Q: What does LDA give for the (11-20) surface of FeNiSi4 (R-3m) (3.8 Å film) (remark: doubtful)?
A: The surface energy σ is 1.87 J m-2.

Task: estimate the r2SCAN result for the tetragonal AlCoAg(100) surface (I4mm, no. 107) (slab thickness = 8.7 Å).
Answer: surface energy σ 1.83 J m-2

Q: What does PET-OMAD-S (machine-learned potential) give for the monoclinic ZrHf5N6(100) surface (C2/m, no. 12) (slab thickness = 14.5 Å)?
A: The surface energy σ is 2.82 J m-2.

Q: What does PBEsol give for the orthorhombic PdPtGe2(010) surface (Pmc21, no. 26) (slab thickness = 12.3 Å)?
A: The surface energy σ is 1.84 J m-2.